DFT results

| formula | symmetry | system | measured | functional | result |
|---|---|---|---|---|---|
| NbHS2 | R3m | - | - | r²SCAN's bands fitted to HSE06's (with spin-orbit coupling) | electronic band gap used (HSE06 hybrid functional, spin-orbit effects included) 2.29 eV |
| rhombohedral RbInO2 | R-3m | temperature: 300, carriers: electrons, doping: 19 | - | DFT (r2SCAN) | electron drift mobility along the second-best axis at T = 300 K from AMSET 107 cm²/Vs; fraction of electron scattering due to polar phonons in the pure crystal at 300 K 98 %; inverse electron lifetime due to polar phonons in the impurity-free crystal at 300 K 56.1 per ps; conduction-band deformation potential 4.8 eV; high-frequency dielectric constant used as input to AMSET 3.8; total (electronic + ionic) dielectric constant passed to AMSET 10.6 |
| beta-cobalt oxyhydroxide | - | - | density = 4.92 g/cm³ (NaHF2 type, X-ray density, X-ray powder diffraction) | r²SCAN+U | crystallographic density Dx 5.03 g/cm^3 |
| orthorhombic beryllium carbonate | C2221 | - | - | DFT (r2SCAN) | total magnetic moment per atom 0.00 μB per atom |
| tetragonal CaPd3H2 | P4/mmm | - | - | DFT (r2SCAN) | mean atomic volume 12.2 Å3/atom |
| tetragonal K2CdF4 | I4/mmm | - | - | DD-r²SCANH with spin-orbit coupling | calculated band gap 9.49 eV |
| LuB12 | Fm-3m | - | - | DFT (r2SCAN) | mean atomic volume 7.9 Å3/atom |
| orthorhombic CsTh2S6 | Imm2 | - | - | r²SCAN+rVV10 | enthalpy of formation -1.82 eV/atom |
| rhombohedral Ru3IrAs12 | R-3 | - | - | DFT (r2SCAN) | crystallographic density Dx 7.51 g/cm^3; energy above the convex hull of competing phases 84 meV/atom; cohesive energy Ec 4.07 eV/atom; N(EF) 0.68 per eV per atom |
| monoclinic Cu2Ga2Te3Se | C2 | - | - | hybrid DFT (HSE06) | calculated direct band gap 1.28 eV |
| trigonal Cs2PbF6 | P-3m1 | - | - | hybrid DFT (HSE06) | calculated band gap 5.94 eV |
| CsIn3O5 | P2/m | - | - | DFT (r2SCAN) | calculated direct band gap 1.36 eV |